At the r²SCAN with semicore states level, an O atom (bonded to 1 In, 1 Ga and 1 Zn at 1.81 to 2.10 Å) in amorphous 4:2:3 indium-gallium-zinc oxide (pristine, quenched model 1) (remark: such values missed their lab check; a learned potential made the glass) shows a C_Q(¹⁷O) of 6.65 MHz.